Calculated properties

* GeSn2N4 in Pm: TPSS theoretical lowest direct bandgap 0.382 eV
* Sr2CaCl6 in I4/mmm, tetragonal, at the lattice parameters of Ba2CaCl6: HSE06@PBE theoretical lowest direct bandgap 5.310 eV
* Ga3P2As in Imm2, -1.2% uniaxial strain along [001]: r2SCAN theoretical lowest direct bandgap 1.816 eV
* GaAlN2 in P3m1, -1.5% uniaxial strain along [1-100]: HSE06@PBE theoretical lowest direct bandgap 4.184 eV
* HfGeSiSe6 in P2, monoclinic: WC theoretical lowest direct bandgap 0.651 eV
* CaMgOS in R3m: HSE06@PBE theoretical lowest direct bandgap 3.296 eV
* YAl2N3 in Cmc21, orthorhombic: HSE06@PBE theoretical lowest direct bandgap 3.766 eV
* Sn2GeSiO8 in P2/m, +0.75% biaxial strain in the (001) plane: HSE06@PBE theoretical lowest direct bandgap 2.837 eV